2D PbSnSe2 (SnS prototype), top Sn+Se, bottom Pb+Se, uniform ferroelectric switching at fixed lattice constants, s = path length over every atom
functional: r2SCAN+rVV10
remark: not checked against measurements
ferroelectric displacement of the metal ions along armchair at s = 0.12 Å: 0.15 Å
ferroelectric displacement of the metal ions along armchair at s = 0.21 Å: 0.09 Å
ferroelectric displacement of the metal ions along armchair at s = 0.31 Å: 0.00 Å
ferroelectric displacement of the metal ions along armchair at s = 0.37 Å: -0.05 Å
ferroelectric displacement of the metal ions along armchair at s = 0.42 Å: -0.09 Å
ferroelectric displacement of the metal ions along armchair at s = 0.47 Å: -0.13 Å